Computed values

crystal	symmetry	case	theory	remark	calculated Eg [eV]
ZrSc	Pmma	1 + 1 superlattice	HISS	-	0.00
Rb2MnI4	I4/mmm	-2.25% equibiaxial strain in (001)	HSE06	-	3.57
HfNb5Pd2	Immm	-2% equibiaxial strain in (100)	HSE06	-	0.00
magnesium boron nitride (Mg3BN3)	P4/mmm	+1% equibiaxial strain in (001)	PBEsol	doubtful: the gap is so narrow that the bands may be crossed or inverted	0.09